Formula & Symmetry & Theory & PBEsol Reuss bulk modulus K_R at 300 K [GPa] \\
\hline
HfIrAl & Pnma & PBEsol, Reuss's bound at 300 K & 171 \\
GaIr₂Pa & #194 & PBEsol, Reuss's bound at 300 K & 201.2 \\
LaO₆SbTi & #149 & PBEsol, Reuss's bound at 300 K & 132 \\
CsGaH₄ & #62 & PBEsol, Reuss's bound at 300 K & 7.4 \\
BaO₆Rh₃ & #63 & PBEsol, Reuss's bound at 300 K & 94 \\
Ni₅PtTi₂ & #63 & PBEsol, Reuss's bound at 300 K & 215 \\
La₂SnTe₃ & #137 & PBEsol, Reuss's bound at 300 K & 54.1 \\
β-NOTa & - & PBEsol, Reuss's bound at 300 K & 280 \\